Computed values

HSE06-D3(BJ)//r²SCAN+rVV10 predicts that tricarbonyl(1,3-cyclohexadiene)ruthenium adsorbed on amorphous Al2O3 with 7.2 OH/nm² (1.11 nm² surface unit cell) (remark: not checked against measurements; one patch of a glass that a learned potential made; the slab has a lower form) has a ΔE_ads for the molecularly adsorbed state (negative = stable) of -0.99 eV.
rev-vdW-DF2//r²SCAN+rVV10 gives pentakis(dimethylamido)tantalum adsorbed on a full inhibitor layer of acetic acid (bound by AcOH + OH* → C2H3O2* + H2O; 3.4 per nm²), less one molecule per cell, on amorphous SiO2 with 4.1 OH per nm² (1.45 nm² cell) (remark: not checked against measurements; one patch of a glass that a learned potential made; the slab has a lower form) a ΔE_ads for the molecularly adsorbed state (negative = stable) of -0.72 eV.
r²SCAN+rVV10 gives methoxo(methyl)bis(methylcyclopentadienyl)hafnium adsorbed on bare W(110) (1.13 nm² cell) (remark: crowded by its periodic images; the adsorbed molecule has a nearly broken bond) a ΔE_ads for the molecularly adsorbed state (negative = stable) of -3.11 eV.
ωB97M-V//r²SCAN+rVV10 gives bis(cyclopentadienyl)ruthenium adsorbed on NH2/NH-terminated amorphous Si3N4 (4.3 NH2/nm², 4.3 NH/nm²) (1.16 nm² surface unit cell) (remark: not checked against measurements; one patch of a glass that a learned potential made; the slab has a lower form) a ΔE_ads for the molecularly adsorbed state (negative = stable) of -0.90 eV.